[PBEsol] CoAl, (001) film, about 12 Å thick (on the ordered crystal's own axes): unit-cell parameter a = 2.724 Å, lattice parameter b = 8.809 Å, average nearest-neighbour interatomic distance = 2.445 Å, vertical height h between the lowest and highest atoms = 10.18 Å